| compound | symmetry | system | functional | remark | bulk modulus B [GPa] | measured |
|---|---|---|---|---|---|---|
| Ba2Sr2SiGe | P-4m2 | - | r²SCAN | - | 26 | - |
| Mn3Ir13 | Amm2, no. 38 | - | PET-OMat-S (machine-learned potential) | not the ground state | 231 | - |
| Mo2NiCuAl4 | Amm2 | - | EAM (force field) | doubtful: it relaxed to a cell whose proportions differ from the given one's by over 8% | 77 | - |
| K2CuCoH6 | P-3m1 | - | r²SCAN | - | 31 | - |
| BeCdHgTe3 | Cm, no. 8 | - | PET-MAD-S 1.6 (machine-learned potential) | - | 43 | - |
| Sr2PtCoSi2 | P-4m2, no. 115 | - | PBEsol | - | 35 | - |
| CsFe2P2 | I4/mmm, no. 139 | - | PBEsol | - | 59 | - |
| CsCl-type ZnY | - | - | PET-MAD-S 1.6 (machine-learned potential) | - | 64 | bulk modulus 62 GPa |
| CaVI4 | P2/m, no. 10 | - | r2SCAN+D3(BJ) | - | 16 | - |
| InNi4 | Immm, no. 71 | - | MACE-MPA-0 (machine-learned potential) | doubtful: it relaxed to a cell whose proportions differ from the given one's by over 8% | 153 | - |
| Pb3Sn2CdS6 | C2/m, no. 12 | - | PET-OMAD-S (machine-learned potential) | - | 56 | - |
| Ga10N8AsP | C222, no. 21 | - | PET-MAD-S 1.6 (machine-learned potential) | - | 152 | - |
| Gd3Ag3Si2Ge | P-62m | - | r²SCAN | - | 89 | - |
| V2NbIr3 | P4/mmm, no. 123 | - | PBEsol | - | 294 | - |
| VRu2Zn | Fm-3m, no. 225 | - | r²SCAN | - | 249 | - |
| SrPdFeSb2 | F222, no. 22 | - | PET-OMat-S (machine-learned potential) | - | 48 | - |
| In2YAl2N5 | I-4m2, no. 119 | - | PET-OMAD-S (machine-learned potential) | - | 149 | - |
| Al4PAsSb2 | Amm2, no. 38 | under 1 GPa | PBEsol | - | 69 | - |
| Cd3Zn3SeTe5 | P2/m, no. 10 | - | PET-OMAD-S (machine-learned potential) | - | 56 | - |
| La4In2O | I4/mmm | - | PBEsol | - | 57 | - |
| Ga3Al2As4Sb | Cm | - | PET-OMat-S (machine-learned potential) | - | 58 | - |
| NaHF2 | R-3m | - | N12 | - | 36 | - |
| Sb2S2Se | Pnnm, no. 58 | - | PET-OMAD-S+D3(BJ) (machine-learned potential) | - | 44 | - |
| Sr2Cu2ZnO2Se2 | I4/mmm | - | PBEsol | - | 82 | - |